A15 Ti3Ir (space group Pm-3n), Pt substituting for Ir, 1 in 8; optB88-vdW; density of states within about 0.4 eV of the Fermi level: 1.267 states/eV per atom
Hf2Ti4C3N3 (space group Cm); r2SCAN+rVV10; density of states within about 0.4 eV of the Fermi level: 0.295 states/eV per atom
SrAg2Ge2 (space group I4/mmm), neutral antisite Ag on the Sr sublattice (AgSr), simulation box of 25 atoms; GGA-PBEsol; density of states within about 0.4 eV of the Fermi level: 0.354 states/eV per atom
TaMoN2 (space group P-3m1); RPBE; density of states within about 0.4 eV of the Fermi level: 0.392 states/eV per atom
TiMoS4 (space group P-6m2); GGA-PBE (remark: doubtful); density of states within about 0.4 eV of the Fermi level: 0.211 states/eV per atom
AlVC2 (space group P3m1), Ti-on-vanadium substitution (Ti(V)) (5-fold site), at a (0001) biaxial strain of +2% (ordered structure's axes), site fraction 1/8; GGA-PBE; density of states within about 0.4 eV of the Fermi level: 0.308 states/eV per atom
HfTi2N3 (space group I4/mmm); optB88-vdW; density of states within about 0.4 eV of the Fermi level: 0.391 states/eV per atom
ordered FeSe0.25Te0.75 (space group Fmm2); LDA; density of states within about 0.4 eV of the Fermi level: 0.889 states/eV per atom; spin polarisation near the Fermi level: -6.08 %; largest spin moment on one atom: 1.774 μB
ordered Hf0.5Ti0.5Si (space group Pmc2_1), Ta-on-Ti substitution (TaTi), 12.5% Ta substitution; r²SCAN (remark: doubtful: the average over energy may be far from the value at the Fermi level itself, and can even change the other way); density of states within about 0.4 eV of the Fermi level: 0.325 states/eV per atom
ZrCuSi2 (space group P4/nmm), Ta-on-Zr substitution (TaZr), 12.5% Ta substitution; GGA-PBEsol; density of states within about 0.4 eV of the Fermi level: 0.307 states/eV per atom
Hf2ZrTi2N5 (space group R-3m); SCAN; density of states within about 0.4 eV of the Fermi level: 0.348 states/eV per atom
HfSnTe4 (space group P2/m); LDA; density of states within about 0.4 eV of the Fermi level: 0.480 states/eV per atom
Mg3Sn (space group Pm-3m), neutral Sn-on-Mg antisite, 32-atom cell; GGA-PBEsol (remark: doubtful); density of states within about 0.4 eV of the Fermi level: 0.407 states/eV per atom
TiZrSi4 (space group Pm); GGA-PBE; density of states within about 0.4 eV of the Fermi level: 0.270 states/eV per atom
NbW3Se7S (space group Pm); r²SCAN; density of states within about 0.4 eV of the Fermi level: 0.352 states/eV per atom
MoN (space group P63/mmc), neutral N vacancy, 32-atom cell; r²SCAN; density of states within about 0.4 eV of the Fermi level: 0.419 states/eV per atom
CoNi4Al2Si3 (space group Amm2); GGA-PBEsol; density of states within about 0.4 eV of the Fermi level: 0.392 states/eV per atom
ReFe3 (space group P6_3/mmc), Cr-on-Re substitution (CrRe), 1 of 6 replaced; GGA-PBE (remark: doubtful: the average over energy may be far from the value at the Fermi level itself, and can even change the other way); density of states within about 0.4 eV of the Fermi level: 1.089 states/eV per atom
RhNi5Al6 (space group P4/mmm), Si-on-Al substitution (SiAl) (site 1 of 3), 16.7% Si substitution; r²SCAN; density of states within about 0.4 eV of the Fermi level: 0.335 states/eV per atom
Al3Ni2 (space group R-3m), Cu-on-Ni substitution (CuNi), 7.14% Cu substitution; GGA-PBEsol; density of states within about 0.4 eV of the Fermi level: 0.660 states/eV per atom
Ge3C (space group R3m); LAK; density of states within about 0.4 eV of the Fermi level: 0.084 states/eV per atom
Al3Ag (space group Pm-3m); WC; density of states within about 0.4 eV of the Fermi level: 0.394 states/eV per atom
TiMoN2 (space group P-3m1), C-on-N substitution (CN), 1 of 18 replaced; GGA-PBEsol; density of states within about 0.4 eV of the Fermi level: 0.386 states/eV per atom
CuAlSe2 (space group Amm2); PBE+rVV10L; density of states within about 0.4 eV of the Fermi level: 0.204 states/eV per atom
NbWSTe3 (space group P3m1), As-on-Te substitution (AsTe) (site 3 of 3), 1 of 12 replaced; r2SCAN+rVV10; density of states within about 0.4 eV of the Fermi level: 0.460 states/eV per atom
Nb4TaC4N (space group Amm2); r²SCAN; density of states within about 0.4 eV of the Fermi level: 0.650 states/eV per atom
β-AuSe; PBE+D3(BJ); density of states within about 0.4 eV of the Fermi level: 0.179 states/eV per atom
TaGaP (space group P-62m); r²SCAN; density of states within about 0.4 eV of the Fermi level: 0.449 states/eV per atom
TiAl2 (space group Cmmm), Ta substituting for Ti, 1 in 12; GGA-PBE; density of states within about 0.4 eV of the Fermi level: 0.466 states/eV per atom
MoSi (space group P213); optB88-vdW; density of states within about 0.4 eV of the Fermi level: 0.679 states/eV per atom
ordered W0.5Mo0.5 (space group Cmmm); GGA-PBEsol (remark: doubtful); density of states within about 0.4 eV of the Fermi level: 0.553 states/eV per atom
ordered Al0.25In0.5Ga0.25Te (space group I422); GGA-PBEsol; density of states within about 0.4 eV of the Fermi level: 0.173 states/eV per atom